Calculated properties

Q: What does SevenNet-0 (machine-learned potential) give for ordered Mg0.4Zn0.6O [No. 44]?
A: The formation energy is -1.94 eV/atom.

Q: What does DFT (PBEsol) give for intermetallic MgYSc2Zn4 [No. 166]?
A: The formation energy is -0.30 eV/atom.

Q: What does PET-MAD-S 1.6+D3(BJ) (machine-learned potential) give for As5P [No. 39] (remark: doubtful: it relaxed to a cell whose proportions differ from the given one's by over 8%)?
A: The formation energy is 0.02 eV/atom.

Q: What does DFT (PBEsol) give for intermetallic Sc2Ag3 [No. 139]?
A: The formation energy is -0.31 eV/atom.

Task: estimate the rMS-RPBEl result for Ag2BiSbF8 [No. 139].
Answer: formation energy -1.64 eV/atom

Task: estimate the mBEEF result for TaWS3Te [Cm] (remark: doubtful: it includes the strain energy of another functional's geometry).
Answer: formation energy -0.69 eV/atom

Q: What does r2SCAN+rVV10 give for HfV3In2C2 [P3m1]?
A: The formation energy is -0.52 eV/atom.

Task: estimate the rVV10 result for Ge4Sb4S5Te5 [No. 8].
Answer: formation energy -0.18 eV/atom

Q: What does r2SCAN+D3(BJ) give for a 2D form of magnesium manganese oxide (MgMn2O8) [No. 164] (number of layers: 1)?
A: The formation energy is -1.46 eV/atom.

Q: What does MACE-MPA-0 (machine-learned potential) give for InGa4P2Sb3 [R3m]?
A: The formation energy is -0.19 eV/atom.

Task: estimate the r2SCAN meta-GGA result for AgCuSb [I4/mmm].
Answer: formation energy 0.07 eV/atom

Task: estimate the r2SCAN meta-GGA result for nickel indium tin antimonide (Ni6In2Sn3Sb) [No. 25].
Answer: formation energy -0.19 eV/atom

Task: estimate the SevenNet-0 (machine-learned potential) result for NbNiGe [Pnma].
Answer: formation energy -0.52 eV/atom

Task: estimate the DFT (PBEsol) result for intermetallic Sc2Co3Au4 [No. 69].
Answer: formation energy -0.41 eV/atom

Q: What does HSE06 hybrid DFT give for intermetallic Ni3CuAl3 [No. 160] (remark: doubtful: it includes the strain energy of another functional's geometry)?
A: The formation energy is -0.03 eV/atom.

Q: What does r2SCAN+rVV10 give for lithium barium zirconium sulfide (Li2Ba2ZrS5) [No. 12]?
A: The formation energy is -2.09 eV/atom.

Q: What does r2SCAN meta-GGA give for intermetallic TaAlCu4 [No. 216]?
A: The formation energy is 0.05 eV/atom.

Q: What does rVV10 give for Ti2PSe2 [No. 166]?
A: The formation energy is -1.09 eV/atom.

Q: What does r2SCAN+D3(BJ) give for HfSeTe [Cm]?
A: The formation energy is -1.26 eV/atom.

Task: estimate the SG4 result for SrRuPF [No. 129] (remark: doubtful: it includes the strain energy of another functional's geometry).
Answer: formation energy -2.03 eV/atom

Task: estimate the PET-OMat-S+D3(BJ) (machine-learned potential) result for ordered HfSe0.5S1.5 [No. 6].
Answer: formation energy -1.61 eV/atom

Q: What does PET-OMat-S+D3(BJ) (machine-learned potential) give for Hg2SeS [P21/m]?
A: The formation energy is -0.16 eV/atom.

Task: estimate the optB88-vdW result for intermetallic HfZrCu3 [No. 63] (remark: doubtful: it includes the strain energy of another functional's geometry).
Answer: formation energy -0.17 eV/atom

Q: What does DFT (PBEsol) give for Sm2CrMoO8 [I-4m2]?
A: The formation energy is -2.57 eV/atom.

Q: What does DFT-LDA give for Ba8Rh2AsP [No. 2] (remark: doubtful: it includes the strain energy of another functional's geometry)?
A: The formation energy is -0.44 eV/atom.

Task: estimate the PET-MAD-S 1.6 (machine-learned potential) result for GaB3P4 [No. 38].
Answer: formation energy -0.18 eV/atom

Q: What does PET-OMat-S (machine-learned potential) give for praseodymium iron silicide (PrFe2Si2) [No. 139]?
A: The formation energy is -0.61 eV/atom.

Task: estimate the r2SCAN meta-GGA result for lead pyrotantalate [No. 12].
Answer: formation energy -2.42 eV/atom

Task: estimate the DFT (PBEsol) result for titanium molybdenum nitride (TiMoN) [No. 109].
Answer: formation energy -0.98 eV/atom

Task: estimate the DFT (PBEsol) result for RbAlSbH [No. 160].
Answer: formation energy -0.33 eV/atom

Task: estimate the PET-OMat-S (machine-learned potential) result for Cu2CdHg3Ga2Se8 [No. 5].
Answer: formation energy -0.37 eV/atom

Q: What does r2SCAN meta-GGA give for intermetallic Nb3V3Pt2 [No. 155]?
A: The formation energy is -0.43 eV/atom.